DFT results

Within rev-vdW-DF2, monoclinic Ba2 Bi3 O8 Sb1 [#8] (remark: doubtful) is found to have an electron band mass of 1.64 m₀.
Within GGA-PBEsol, K4ICl3 [Pm-3m] is found to have an electron band mass of 0.41 m₀.
tetragonal Au2 Ba4 O8 Sr1 [#139] was studied in r²SCAN, where its electron band mass equals 0.63 m₀.
NaLiPbGeCl6 [R3] was studied in vdW-DF3-opt2, where its electron band mass equals 1.19 m₀.
monoclinic Ba5 S3 Se1 Te1 [#8] was studied in r²SCAN (remark: doubtful), where its electron band mass equals 0.43 m₀.
Within PBEsol+D3, rhombohedral Ag3 Cs1 Rb2 Sb2 [#166] is found to have an electron band mass of 0.25 m₀.
Within GGA-PBEsol, Ca2Zr3O8 [C2/m] is found to have an electron band mass of 1.04 m₀.
Within LDA, trigonal F2 Hf1 O6 P2 [#164] is found to have an electron band mass of 0.93 m₀.
A nanosheet of hexagonal zirconium diselenide (ZrSe2) [#186] (2-layer slab) was studied in TASK, where its electron band mass equals 0.43 m₀.
Within r²SCAN, orthorhombic Hg2 Mg1 S3 [#36] is found to have an electron band mass of 0.15 m₀.
Within MVS, tetragonal Mg1 Si1 Te4 Tl2 [#121] is found to have an electron band mass of 0.52 m₀.
orthorhombic diindium pentatelluride (In2Te5) [#36] was studied in r²SCAN+D3(BJ), where its electron band mass equals 0.27 m₀.
orthorhombic At1 Hf1 N1 [#59] was studied in r²SCAN+rVV10, where its electron band mass equals 0.40 m₀.
Measurements on ZnSiP2 (I-42d) find an electron mass of 0.4 m_e (single crystal). Within GGA-PBEsol, monoclinic zinc silicon phosphide (ZnSiP2) [#5] is found to have an electron band mass of 0.36 m₀.
Within r²SCAN, orthorhombic Pb3 S1 Sn2 Te4 [#44] (remark: doubtful) is found to have an electron band mass of 0.35 m₀.
Within r²SCAN+D3(BJ), a nanosheet of monoclinic bismuth selenoiodide (BiSeI) [#11] (2-layer slab) is found to have an electron band mass of 0.22 m₀.
Within HSE, trigonal Br6 Cs1 Mn1 Y1 [#149] is found to have an electron band mass of 0.65 m₀.
Within TASK, trigonal Ga1 O3 Si1 [#162] is found to have an electron band mass of 0.45 m₀.
A nanosheet of monoclinic arsenic trioxide (As2O3) [#5] (3-layer slab) was studied in rVV10, where its electron band mass equals 1.39 m₀.
monoclinic Fr2 Li1 Na3 P2 [#6] was studied in r²SCAN, where its electron band mass equals 0.14 m₀.
triclinic Cs1 Hg3 Rb1 S8 Sn2 [#1] was studied in LDA, where its electron band mass equals 0.29 m₀.
RbTlIn2I3Cl [Pm] was studied in GGA-PBEsol (remark: doubtful), where its electron band mass equals 0.35 m₀.
rhombohedral Co1 La2 O12 Sr2 Te2 [#148] was studied in r²SCAN, where its electron band mass equals 5.67 m₀.
Na3Tl2Br5 [C2/m] was studied in rev-vdW-DF2, where its electron band mass equals 0.64 m₀.